Simulation summary

Formula, Space group, Case, expt., Functional, Mean electron mass [electron masses]
C, Fd-3m, +2% biaxial strain in the (001) plane, "unstrained C (diamond, Fd-3m): electron mass = 0.386 m_e (single crystal, conductivity, time-resolved cyclotron resonance)", PBE, 0.42
BaMg2P2, P-3m1, -, -, PBE, 0.39